Simulation summary

When substitutional Cd on the Sn site (Cd_Sn) in Pd-Sn-Bi compound Pd9Sn2Bi in P4/mmm, No. 123 (25% Cd) is calculated with r2SCAN (remark: doubtful: the average over energy may be far from the value at the Fermi level itself, and can even change the other way), the density of states within about 0.4 eV of the Fermi level is 0.394 states/eV per atom.

We ran r2SCAN on neutral Pd on the Ga site (Pd_Ga) (4-fold site) in yttrium palladium gallium germanide Y2Pd4Ga3Ge in P-4m2, No. 115 (30-atom cell) and found that its density of states within about 0.4 eV of the Fermi level is 0.512 states/eV per atom.

We ran OFR2 on substitutional Pd on the Ru site (Pd_Ru) in Zr-Ru-Rh compound Zr3RuRh2 in P4/mmm, No. 123 (1 in 4) and found that its density of states within about 0.4 eV of the Fermi level is 0.858 states/eV per atom.

When substitutional P on the As site (P_As) (site 1 of 2) in dicobalt arsenide in P-62m, No. 189 (1 in 9) is calculated with mBEEF, the density of states within about 0.4 eV of the Fermi level is 0.663 states/eV per atom, the spin polarisation near the Fermi level is -41.43 %, the net spin moment of the cell is 13.26 μB and the largest spin moment on one atom is 1.228 μB.

When the Nb-Ru-Au compound Nb6RuAu in Pm-3, No. 200 is calculated with PBEsol, the density of states within about 0.4 eV of the Fermi level is 0.820 states/eV per atom.

When the Ti-Mo-Ni-Al compound TiMoNi2Al4 in Pmm2, No. 25 is calculated with SG4, the density of states within about 0.4 eV of the Fermi level is 0.673 states/eV per atom.

We ran N12-SX on Ti7Cu3Al4 in P4mm and found that its density of states within about 0.4 eV of the Fermi level is 0.595 states/eV per atom.

When substitutional Zr on the La site (Zr_La) in lanthanum copper oxide La2Cu2O5 in P42/m, No. 84 (1 in 8) is calculated with PBEsol, the density of states within about 0.4 eV of the Fermi level is 0.365 states/eV per atom.